Computed values

compound; space group; system; method; remark; formation energy [eV]
trigonal Pt5 S1 Se9; P3m1, No. 156; neutral point defect Se_{i}, 45-atom cell, chemical potentials of the pure elements; optB88-vdW; doubtful: it includes the strain energy of another functional's geometry; 2.42
orthorhombic lanthanum telluride La4Te7; Cmm2, No. 35; neutral point defect V_{La}, La-rich limit, 33-atom supercell; r2SCAN; -; 5.20
rhombohedral Al2 As1 B4 N5; R3, No. 146; neutral point defect B_{i}, 48-atom cell, chemical potentials of the pure elements; r2SCAN+rVV10; -; 2.49
tetragonal tungsten molybdenum silicide WMoSi2; P4mm, No. 99; neutral point defect Mo_{W}, 32-atom cell, chemical potentials of the pure elements; r2SCAN; -; -0.30
L12 ZrAl3; -; neutral point defect V_{Zr}, Al-rich limit, 32-atom supercell; N12; -; 0.15
orthorhombic Sb3 Sc4 Se1; Cmmm, No. 65; neutral point defect Sb_{Sc} (next to 4 Sb and 2 Se), 32-atom cell, chemical potentials of the pure elements; PBEsol; -; 3.17
trigonal vanadium tin oxide V2SnO6; P-31m, No. 162; neutral point defect Sn_{i}, 27-atom cell, chemical potentials of the pure elements; r2SCAN; doubtful; 4.88
orthorhombic cesium copper zinc selenide CsCuZnSe2; Cmme, No. 67; neutral point defect V_{Zn}, 30-atom cell, chemical potentials of the pure elements; r2SCAN; -; 2.31
orthorhombic platinum palladium silicide PtPdSi; Pnma, No. 62; neutral point defect V_{Pd}, 24-atom cell, chemical potentials of the pure elements; PBEsol; -; 1.52
tetragonal hafnium tin germanide Hf4SnGe; P4/mcc, No. 124; neutral point defect H_{i}, 24-atom cell, chemical potentials of the pure elements; TM; doubtful: it includes the strain energy of another functional's geometry; -1.06
Hf2Cu3Ga; Fmmm; neutral Ga-on-Hf antisite (next to 10 Cu, 2 Ga and 2 Hf), 36-atom cell, from the pure elements; LDA; doubtful: it includes the strain energy of another functional's geometry; 1.14
hexagonal intermetallic SrCaPd4In2; P-6m2, No. 187; neutral point defect Ca_{Sr}, 32-atom cell, chemical potentials of the pure elements; r2SCAN; -; 0.02
hexagonal magnesium iron germanide MgFe6Ge6; P6/mmm, No. 191; neutral point defect Fe_{Ge} (site 2 of 3), 39-atom cell, chemical potentials of the pure elements; PBEsol; -; 0.98
monoclinic As1 Cu1 O4; C2/c, No. 15; neutral point defect V_{Cu}, 36-atom cell, chemical potentials of the pure elements; r2SCAN+D4; -; 6.60
cubic scandium indium oxide Sc6In2O; Fm-3m, No. 225; neutral point defect V_{O}, 36-atom cell, chemical potentials of the pure elements; r2SCAN; -; 6.49
Ca2Pt7CuP3; I-4m2; neutral P vacancy (5-fold site), 26-atom cell, from the pure elements; PET-OMAD-S (machine-learned potential); doubtful: the cell's symmetry or starting geometry may have kept it from a lower structure; 2.97